Task: estimate the r2SCAN+rVV10 result for rhombohedral MgIn2Se4 (space group #166).
Answer: ΔH_f -0.91 eV atom⁻¹

Q: What does LDA give for tetragonal Mn4Si (space group #87)?
A: The noncollinear stabilization energy relative to the most stable collinear configuration is 27.0 meV per magnetic atom, the stabilisation energy of non-collinear magnetic order at fixed crystal structure is 26.2 meV per magnetic atom, the noncoplanar stabilization energy relative to the most stable coplanar or collinear spin configuration is 0.0 meV per magnetic atom, the E(trial's own order) − E(lowest order found, collinear or not) is 83.3 meV per magnetic atom, the angle between the closest noncollinear magnetic moments is 93 deg and the resultant moment per magnetic site with spin orientations relaxed is 0.00 Bohr magnetons.